Task: estimate the hybrid DFT (HSE06) result for 2H-NbS2 in P63/mmc.
Answer: average DOS within approximately ±0.4 eV of the Fermi level 0.628 states/eV per atom